Simulation summary

| Compound | Case | Theory | Remark | Result |
|---|---|---|---|---|
| AlCl3 adsorbed on bare C54-TiSi2(001) | coverage 0.64 per nm², intact | RPA@PBEsol//r2SCAN+rVV10 | not checked against measurements; the thin slab distorts; counts from the monomer, though the vapour can be largely dimers; the surface is metastable, as it has a lower form; at best metastable, as a reacted form is lower in r2SCAN+rVV10; a bond of the surface opens | adsorption energy (negative if bound) -2.45 eV |
| SiMe3(NMe2) adsorbed on bare monoclinic HfO2(001) | coverage 0.95 per nm², intact | RPA+rSE@PBEsol//r2SCAN+rVV10 | not checked against measurements; the surface is metastable, as it has a lower form; a bond of the surface opens | adsorption energy (negative if bound) -1.60 eV |
| MeOH adsorbed on hydroxylated anatase TiO2(001), with 4.7 terminal OH per nm² | coverage 0.78 per nm², intact | RPA+rSE@PBEsol//r2SCAN+rVV10 | not checked against measurements; the real surface's reconstruction is left out | adsorption energy (negative if bound) -0.85 eV |
| Sn(NMe2)4 adsorbed on Ru(0001), with a quarter layer of O in hcp hollows (2×2) | coverage 0.99 per nm², intact | r2SCAN+rVV10 | not checked against measurements; at best metastable, as a reacted form is lower in r2SCAN+rVV10; a bond of the surface opens | adsorption energy (negative if bound) -3.18 eV |
| Ta(NtBu)(NEt2)3 adsorbed on fluorinated wurtzite ZnO(10-10), with 11.9 F per nm² | coverage 0.50 per nm², intact | ωB97M-V//r2SCAN+rVV10 | not checked against measurements; the surface is metastable, as it has a lower form; a bond of the surface opens | adsorption energy (negative if bound) -2.57 eV |
| HNMe2 adsorbed on α-cristobalite SiO2(101) with 2.4 OSiMe3 and 2.4 OH per nm² | coverage 0.61 per nm², intact | HSE06-D3//r2SCAN+rVV10 | not checked against measurements; distant slab atoms move, so it may depend on the cell's size; one of several forms of this termination | adsorption energy (negative if bound) -0.66 eV |
| InMe3 adsorbed on Si0.5Ge0.5(100)-(2×1), with one H on each dimer atom | coverage 0.82 per nm², intact | RPBE-D3//r2SCAN+rVV10 | not checked against measurements; one random arrangement of the alloy; at best metastable, as a reacted form is lower in r2SCAN+rVV10 | adsorption energy (negative if bound) -0.44 eV |
| SF6 adsorption complex on fully NH-terminated TiN(111), the NH sitting in the following N layer positions | coverage 1.08 per nm², intact | r2SCAN+rVV10 | not checked against measurements; an idealized termination; at best metastable, as a reacted form is lower in r2SCAN+rVV10 | adsorption energy (negative if bound) -0.27 eV |
| Al(CH3CH(CH2)CH3)2(N,N'-dimethylacetamidinate) adsorbed on IrAl(110) with mixed Al–Ir termination | Me-amd: N,N'-dimethylacetamidinate | rev-vdW-DF2 | this method missed its lab check | adsorption energy E_ads (negative = bound) -2.33 eV; reaction energy to form it from solid aluminum and gaseous CH4, NH3 and H2 6.12 eV |
| H2 adsorbed on Ir(111) already carrying 2.9 CH2CHCH2 adsorbates per square nanometre | 1.03 nm² cell | rev-vdW-DF2 | this method missed its lab check on clean surfaces | adsorption energy E_ads (negative = bound) -0.09 eV; adsorption energy relative to that on the clean surface (positive = destabilized) -0.04 eV |
| AlMe2Cl adsorbed on θ-TaN(0001), with a full layer of NH in the places of the next N | coverage 1.12 per nm², intact | vdW-DF2 | not checked against measurements; an idealized termination; counts from the monomer, though the vapour can be largely dimers | adsorption energy (negative if bound) -0.67 eV |
| cyclo[C(CHCH3)CHCHCHCH] adsorbed on Al/Ni-terminated NiAl(110) precovered with 2.1 I per nm² | 0.94 nm² cell | RPBE//rev-vdW-DF2 | the same calculation in rev-vdW-DF2 missed its lab check on clean surfaces | adsorption energy E_ads (negative = bound) 0.33 eV; adsorption energy relative to that on the clean surface (positive = destabilized) 0.05 eV |